Simulation summary

β-K2SO4-type barium orthosilicate, Sb dopant on a Si site (Sb$_{Si}$), 1 out of 4 / SevenNet-0 (machine-learned potential) / substitution energy E$_{sub}$ 6.02 eV
HfPd5Al (P4/mmm) / DFT-HSE06 / DOS near E$_F$ (about ±0.4 eV) 0.152 states/eV per atom / shear modulus (VRH average) 70.13 GPa / Young's modulus (Voigt–Reuss–Hill average) 184.3 GPa / elastic stiffness c11 237.3 GPa / elastic stiffness c12 131.2 GPa / elastic stiffness c13 127.7 GPa
Sc5SiTe5 (P-1), neutral Te vacancy (site 1 of 3), 33-atom cell / DFT-r2SCAN / DOS near E$_F$ (about ±0.4 eV) 0.458 states/eV per atom
Ca$_3$GaZn$_2$ (No. 123) / DFT-r2SCAN / formation energy -0.32 eV per atom
PdTe$_4$Y$_5$, thin film exposing the (110) face, approximately 13 Å thick, indexed in the ordered unit cell, with S on the outermost Te sites / DFT-PBEsol / DOS near E$_F$ (about ±0.2 eV) 0.755 states/eV per atom
Cs$_3$K$_4$S$_4$Tl (No. 6) / TASK (remark: doubtful) / electron effective mass 3.79 m_e
IrPt$_2$, thin film exposing the (10$\bar{1}$0) face, ~12 Å slab cut parallel to {211} of the cubic parent structure, with Pd occupying the outermost Pt sites / DFT-HSE06 / calculated bandgap energy 0.00 eV
O$_7$Sc$_2$V$_2$ (No. 12) / PBEsol+DMFT / maximum dynamically screened moment of a d shell in the paramagnetic state 0.819 μB / maximum equal-time d-shell moment 1.608 μB / quasi-particle mass in units of the bare band mass 2.593
F$_8$NiY$_2$(110) surface (No. 12), 11.0 Å slab / PBEsol+U / maximum site-projected spin moment 1.771 μB
stannite Cu$_2$HgS$_4$Sn, As dopant on a Cu site (As$_{Cu}$), 1 out of 8 / r2SCAN+D3(BJ)-ATM / substitution energy E$_{sub}$ 2.62 eV
AlSc$_2$Zn$_3$(10$\bar{1}$0) surface (No. 194), 9.1 Å slab / DFT-PBEsol / electron work function 3.54 eV
Pd6CuSn2 (P42/mnm), In substituting for Pd (13-fold site), 1 in 24 / DFT-r2SCAN / substitution energy E$_{sub}$ 0.83 eV
La3Rh2AgIn3 (P-62m) / PET-MAD-S 1.6 (machine-learned potential) / lowest optical phonon frequency at Γ (imaginary shown as negative) 51.98 cm⁻¹
AlCTi$_3$ (No. 63), neutral Ti vacancy (V$_{Ti}$) (15-fold site), 30-atom cell, μ$_i$ = μ$_i$(pure element) / PET-OMat-S (machine-learned potential) / E$_f$ 3.91 eV
CdMgTe$_4$Zn$_2$ (No. 6) / DFT-PBEsol / calculated largest energy gap near the Fermi level 1.013 eV / calculated energy separation between the highest filled and lowest empty states 1.013 eV
CNbV (No. 156), P dopant on a C site (P$_{C}$) (next to 6 V), 1 out of 12 / DFT-r2SCAN / substitution energy E$_{sub}$ 0.89 eV